crystal & space group & system & experimental value & functional & remark & result \\
\hline
Ge$_6$Si$_3$C & R3m & +2.4% isotropic strain within the (0001) plane & - & DFT (PBEsol) & - & mean density of states in a window of roughly ±0.2 eV centred on E$_F$ 0.066 states/eV per atom; strain energy E$_s$ 12.91 meV atom⁻¹; average of the two in-plane principal stresses (tension taken as positive) 4.221 GPa \\
InGaSSe & Pmn21 & - & - & r2SCAN meta-GGA & - & hole effective mass m$_h$* harmonically averaged over directions 0.687 m₀ \\
Ta$_5$Al & Cmmm & - & - & DFT-LDA & doubtful: it includes the strain energy of another functional's geometry & ΔE$_f$ -0.04 eV atom⁻¹ \\
Zr$_4$Pt$_2$NiPd & Pm & +1.6% isotropic strain within the (001) plane & - & r²SCAN+rVV10 & - & mean density of states in a window of roughly ±0.2 eV centred on E$_F$ 0.706 states/eV per atom \\
Fe$_2$PtPd$_4$Ni$_5$ & Pm & +0.75% isotropic strain within the (001) plane & - & DFT (PBEsol) & - & length of lattice vector a 5.303 Å; length of lattice vector b 3.639 Å; c-axis lattice parameter 8.246 Å; density ρ 11.27 g/cm3; mean nearest-neighbour distance 2.525 Å; shortest center-to-vertex distance in the Pd coordination polyhedron 2.555 Å \\
Ca2CuGe2 & C2/m & -1% uniaxial strain along [100] & - & DFT (PBEsol) & - & mean atomic volume 20.6 Å^3/atom \\
HfTa$_4$CN$_4$ & R3m & - & - & DFT (PBEsol) & doubtful & c-axis lattice parameter 38.07 Å \\
WO$_2$ & Fm$\bar{3}$m & - & WO2 (P21/c): formation enthalpy = -570 kJ/mol, or -1.97 eV/atom (298 K) & TM & doubtful: it includes the strain energy of another functional's geometry & ΔE$_f$ -1.40 eV atom⁻¹ \\
MgK$_2$SiTeSe$_3$ & Cm & - & - & r²SCANh & - & calculated E$_g$ (direct) 3.221 eV; median energy of optical transitions 6.498 eV \\
NiC2O4 & P21/c & - & - & MS-PBEl & doubtful & effective mass of electrons 2.85 m₀ \\
Ti$_2$VS$_2$Se$_4$ & P3m1 & - & - & r²SCAN+D3(BJ) & - & mean atomic volume 21.1 Å^3/atom \\
SrSn$_2$NiF$_8$ & P2/m & - & - & DFT (PBEsol) & without LO-TO splitting & maximum zone-center phonon frequency (no LO-TO splitting) 416 1/cm \\